DFT results

| Formula | Space group | System | Functional | Result |
|---|---|---|---|---|
| La3CoAlS7 | P6_3, no. 173 | NSP calculation | r2SCAN meta-GGA | energy difference ΔE relative to the calculation started from ferromagnetic (FM) order 633.4 meV per Co atom |
| Fe2PtAu3Ir2 | Pmmm, no. 47 | - | r2SCAN meta-GGA | mean density of states in a window of roughly ±0.2 eV centred on EF 0.685 states/eV per atom; spin polarisation near the Fermi level -50.54 %; maximum spin magnetic moment on a single atom 3.436 μB |
| K2NiPbO4 | P2/m, no. 10 | collinear AFM, moments changing sign from one (010) plane to the next | HSE06 hybrid DFT | calculated bandgap energy 2.4 eV |
| InGa2Al3N6 | P3m1 | -2.25% biaxial strain in the (0001) plane, other dimensions held | DFT (PBEsol) | avg. NN distance rNN 1.900 Å; shortest In–X distance (X in the first shell) 2.046 Å; d_max from In to its first coordination shell 2.143 Å |